{"formula": "second transition state in the aqueous cleavage of the Zr-O bond of ZrF3-OSi(OH)3 (a cluster model of a silicate of Zr) by F⁻", "case": "3 further explicit waters, etchant at 1 mol/L, a path on which the metal first binds the new group; at this point: 2 H transfers", "xc": "B3LYP-D4/C-PCM", "Zr–O_LG distance (LG: leaving group) [angstrom]": 2.248, "magnitude of the imaginary wavenumber [cm-1]": 695}
{"formula": "third transition state along the aqueous fluorine anion (F⁻) etching pathway of ZrO2, modeled as Zr-O bond cleavage in the Zr(OH)3-OZr(OH)3 cluster", "case": "1 further explicit water, etchant at 1 mol/L, a path on which the metal first binds the new group; at this point: Zr-O breaks", "xc": "B3LYP-D4/C-PCM", "Zr–O_LG distance (LG: leaving group) [angstrom]": 2.895, "magnitude of the imaginary wavenumber [cm-1]": 116}
{"formula": "first transition state in the aqueous cleavage of the Zr-O bond of Zr(OH)3-OZr(OH)3 (a cluster model of ZrO2) by two HF", "case": "3 further explicit waters, etchant at 1 mol/L, its parts already together, a path on which the metal first binds the new group; at this point: Zr-F forms", "xc": "B3LYP-D4/C-PCM", "Zr–O_LG distance (LG: leaving group) [angstrom]": 2.012, "magnitude of the imaginary wavenumber [cm-1]": 73, "forming Zr–F bond distance [angstrom]": 3.259, "angle between the forming bond and the leaving-group bond [°]": 82}
{"formula": "first intermediate in the aqueous cleavage of the Zr-O bond of Zr(OH)3-OZr(OH)3 (a cluster model of ZrO2) by acetic acid", "case": "3 further explicit waters, etchant at 1 mol/L, a path on which the metal first binds the new group; at this point: with the bond whole and a new group other than water on the metal", "xc": "B3LYP-D4/C-PCM", "Zr–O_LG distance (LG: leaving group) [angstrom]": 2.183}